{"compound": "Sr7H12Cl2", "space_group": "P-6, #174", "method": "r²SCAN", "elastic constant (C11) [GPa]": 77.6, "elastic constant (C12) [GPa]": 22.0, "elastic constant (C13) [GPa]": 20.8, "elastic constant (C33) [GPa]": 83.9, "elastic constant (C44) [GPa]": 29.6}
{"compound": "Cu2HgSiTeS3", "space_group": "Cm, #8", "method": "r²SCAN", "elastic constant (C44) [GPa]": 35.2, "elastic constant (C55) [GPa]": 35.5, "elastic constant (C66) [GPa]": 17.9, "elastic constant (C15) [GPa]": -1.1, "elastic constant (C25) [GPa]": -2.2, "elastic constant (C35) [GPa]": 0.5}
{"compound": "ordered AgGaSe1.5S0.5", "space_group": "C2, #5", "method": "r²SCAN", "elastic constant (C11) [GPa]": 84.7, "elastic constant (C12) [GPa]": 51.6, "elastic constant (C13) [GPa]": 35.0, "elastic constant (C22) [GPa]": 81.1, "elastic constant (C23) [GPa]": 44.7, "elastic constant (C33) [GPa]": 55.8}
{"compound": "La3YSc4O12", "space_group": "Pm, #6", "method": "r²SCAN", "elastic constant (C46) [GPa]": -3.6}
{"compound": "LiYMo3O8", "space_group": "P3m1, #156", "method": "r²SCAN+U and HSE06", "elastic constant (C11) [GPa]": 195, "elastic constant (C12) [GPa]": 101, "elastic constant (C13) [GPa]": 109, "elastic constant (C33) [GPa]": 181, "elastic constant (C44) [GPa]": 57.3, "elastic constant (C14) [GPa]": -6.0}
{"compound": "ordered Sr3.5Ca0.5PtO6", "space_group": "R32, #155", "method": "r²SCAN", "elastic constant (C11) [GPa]": 172, "elastic constant (C12) [GPa]": 72.6, "elastic constant (C13) [GPa]": 66.9, "elastic constant (C33) [GPa]": 229, "elastic constant (C44) [GPa]": 64.1, "elastic constant (C14) [GPa]": 7.1}
{"compound": "BaMn(SO4)2", "space_group": "P321", "method": "r²SCAN+U and HSE06", "elastic constant (C11) [GPa]": 57.8, "elastic constant (C12) [GPa]": -1.6, "elastic constant (C13) [GPa]": 30.7, "elastic constant (C33) [GPa]": 84.3, "elastic constant (C44) [GPa]": 31.4, "elastic constant (C14) [GPa]": 6.3}
{"compound": "ZnRuTaO6", "space_group": "P4_2nm, #102", "method": "r²SCAN and HSE06", "elastic constant (C11) [GPa]": 252, "elastic constant (C12) [GPa]": 183, "elastic constant (C13) [GPa]": 155, "elastic constant (C33) [GPa]": 395, "elastic constant (C44) [GPa]": 85.7, "elastic constant (C66) [GPa]": 177}
{"compound": "MnV5O12", "space_group": "C2, #5", "method": "r²SCAN+U and HSE06", "elastic constant (C44) [GPa]": 26.7, "elastic constant (C55) [GPa]": 33.1, "elastic constant (C66) [GPa]": 50.4, "elastic constant (C15) [GPa]": -0.4, "elastic constant (C25) [GPa]": -6.2, "elastic constant (C35) [GPa]": 1.2}
{"compound": "Mn2VO9", "space_group": "P2_1, #4", "method": "r²SCAN+U+rVV10 and HSE06", "elastic constant (C46) [GPa]": -3.1}
{"compound": "Ba3Sn2", "space_group": "P4_32_12, #96", "method": "r²SCAN", "elastic constant (C11) [GPa]": 48.5, "elastic constant (C12) [GPa]": 14.6, "elastic constant (C13) [GPa]": 17.6, "elastic constant (C33) [GPa]": 55.3, "elastic constant (C44) [GPa]": 19.9, "elastic constant (C66) [GPa]": 9.6}
{"compound": "MgHg4S5", "space_group": "I-4m2", "method": "r²SCAN+rVV10 and r²SCAN", "elastic constant (C11) [GPa]": 87.1, "elastic constant (C12) [GPa]": 42.9, "elastic constant (C13) [GPa]": 56.5, "elastic constant (C33) [GPa]": 69.6, "elastic constant (C44) [GPa]": 21.5, "elastic constant (C66) [GPa]": 8.0}
{"compound": "AgAlP2S6", "space_group": "C2, #5", "method": "r²SCAN+rVV10 and r²SCAN", "elastic constant (C44) [GPa]": 7.2, "elastic constant (C55) [GPa]": 8.4, "elastic constant (C66) [GPa]": 39.3, "elastic constant (C15) [GPa]": 0.5, "elastic constant (C25) [GPa]": -1.1, "elastic constant (C35) [GPa]": -0.3}
{"compound": "Y4O4S3", "space_group": "Amm2", "method": "r²SCAN", "elastic constant (C11) [GPa]": 195, "elastic constant (C12) [GPa]": 59.9, "elastic constant (C13) [GPa]": 55.9, "elastic constant (C22) [GPa]": 217, "elastic constant (C23) [GPa]": 61.4, "elastic constant (C33) [GPa]": 160}
{"compound": "barium dititanate (BaTi2O5)", "space_group": "C2, #5", "method": "r²SCAN", "elastic constant (C11) [GPa]": 252, "elastic constant (C12) [GPa]": 98.7, "elastic constant (C13) [GPa]": 94.3, "elastic constant (C22) [GPa]": 229, "elastic constant (C23) [GPa]": 98.9, "elastic constant (C33) [GPa]": 154}
{"compound": "Cu4MnSi2S7", "space_group": "C2, #5", "method": "r²SCAN and PBEsol+U", "elastic constant (C44) [GPa]": 45.6, "elastic constant (C55) [GPa]": 29.4, "elastic constant (C66) [GPa]": 48.0, "elastic constant (C15) [GPa]": -13.1, "elastic constant (C25) [GPa]": -3.3, "elastic constant (C35) [GPa]": 9.7}
{"compound": "Ag2In2SiS6", "space_group": "Cc, #9", "method": "r²SCAN", "elastic constant (C11) [GPa]": 69.3, "elastic constant (C12) [GPa]": 29.9, "elastic constant (C13) [GPa]": 22.0, "elastic constant (C22) [GPa]": 53.7, "elastic constant (C23) [GPa]": 26.7, "elastic constant (C33) [GPa]": 64.2}
{"compound": "ZnFeO(PO4)", "space_group": "Cc, #9", "method": "r²SCAN+U and HSE06", "elastic constant (C11) [GPa]": 157, "elastic constant (C12) [GPa]": 88.7, "elastic constant (C13) [GPa]": 81.7, "elastic constant (C22) [GPa]": 319, "elastic constant (C23) [GPa]": 122, "elastic constant (C33) [GPa]": 169}
{"compound": "Ba3Sc2Ge4O14", "space_group": "C2, #5", "method": "r²SCAN", "elastic constant (C44) [GPa]": 44.7, "elastic constant (C55) [GPa]": 50.6, "elastic constant (C66) [GPa]": 44.3, "elastic constant (C15) [GPa]": -1.4, "elastic constant (C25) [GPa]": -14.3, "elastic constant (C35) [GPa]": -3.4}
{"compound": "Zr3SiO8", "space_group": "I-42m, #121", "method": "r²SCAN", "elastic constant (C11) [GPa]": 367, "elastic constant (C12) [GPa]": 233, "elastic constant (C13) [GPa]": 131, "elastic constant (C33) [GPa]": 353, "elastic constant (C44) [GPa]": 6.3, "elastic constant (C66) [GPa]": 109}
{"compound": "Ba2YInTe5", "space_group": "Cmc2_1, #36", "method": "r²SCAN+rVV10 and r²SCAN", "elastic constant (C11) [GPa]": 70.0, "elastic constant (C12) [GPa]": 18.3, "elastic constant (C13) [GPa]": 27.0, "elastic constant (C22) [GPa]": 46.2, "elastic constant (C23) [GPa]": 22.5, "elastic constant (C33) [GPa]": 48.3}
{"compound": "LaV3O9", "space_group": "C222_1, #20", "method": "r²SCAN", "elastic constant (C11) [GPa]": 117, "elastic constant (C12) [GPa]": 41.9, "elastic constant (C13) [GPa]": 12.7, "elastic constant (C22) [GPa]": 75.7, "elastic constant (C23) [GPa]": 3.1, "elastic constant (C33) [GPa]": 69.7}
{"compound": "BaSnS2", "space_group": "Pm, #6", "method": "r²SCAN+rVV10 and r²SCAN", "elastic constant (C11) [GPa]": 63.5, "elastic constant (C12) [GPa]": 37.4, "elastic constant (C13) [GPa]": 22.5, "elastic constant (C22) [GPa]": 72.8, "elastic constant (C23) [GPa]": 30.8, "elastic constant (C33) [GPa]": 79.1}
{"compound": "CoSi3P3", "space_group": "P2_1, #4", "method": "r²SCAN", "elastic constant (C46) [GPa]": -2.7}
{"compound": "GaCr3TiSe8", "space_group": "R3m, #160", "method": "r²SCAN and PBEsol+U", "elastic constant (C11) [GPa]": 107, "elastic constant (C12) [GPa]": 36.6, "elastic constant (C13) [GPa]": 30.3, "elastic constant (C33) [GPa]": 106, "elastic constant (C44) [GPa]": 28.3, "elastic constant (C14) [GPa]": 6.6}
{"compound": "Mn2(PO4)Cl", "space_group": "Pna21", "method": "r²SCAN+U and HSE06", "elastic constant (C11) [GPa]": 135, "elastic constant (C12) [GPa]": 62.5, "elastic constant (C13) [GPa]": 52.7, "elastic constant (C22) [GPa]": 108, "elastic constant (C23) [GPa]": 55.4, "elastic constant (C33) [GPa]": 119}
{"compound": "Zn2VIO7", "space_group": "Pc, #7", "method": "r²SCAN", "elastic constant (C11) [GPa]": 148, "elastic constant (C12) [GPa]": 72.3, "elastic constant (C13) [GPa]": 53.2, "elastic constant (C22) [GPa]": 112, "elastic constant (C23) [GPa]": 51.2, "elastic constant (C33) [GPa]": 113}
{"compound": "Ag3NbTe2Se2", "space_group": "Cmm2, #35", "method": "r²SCAN+rVV10 and r²SCAN", "elastic constant (C44) [GPa]": 7.6, "elastic constant (C55) [GPa]": 6.2, "elastic constant (C66) [GPa]": 17.9}
{"compound": "InNb3(PO4)6", "space_group": "R3", "method": "r²SCAN", "elastic constant (C15) [GPa]": 0.3}
{"compound": "SnV3O8", "space_group": "Cm, #8", "method": "r²SCAN+U and HSE06", "elastic constant (C44) [GPa]": 45.7, "elastic constant (C55) [GPa]": 41.7, "elastic constant (C66) [GPa]": 40.8, "elastic constant (C15) [GPa]": 0.7, "elastic constant (C25) [GPa]": -0.7, "elastic constant (C35) [GPa]": 6.2}
{"compound": "NaSrAs", "space_group": "P-62m, #189", "method": "r²SCAN+rVV10 and r²SCAN", "elastic constant (C11) [GPa]": 72.8, "elastic constant (C12) [GPa]": 18.3, "elastic constant (C13) [GPa]": 20.3, "elastic constant (C33) [GPa]": 87.0, "elastic constant (C44) [GPa]": 32.8}
{"compound": "CsH2PO4", "space_group": "P21", "method": "r²SCAN", "elastic constant (C11) [GPa]": 82.0, "elastic constant (C12) [GPa]": 12.7, "elastic constant (C13) [GPa]": 9.7, "elastic constant (C22) [GPa]": 32.7, "elastic constant (C23) [GPa]": 14.1, "elastic constant (C33) [GPa]": 34.4}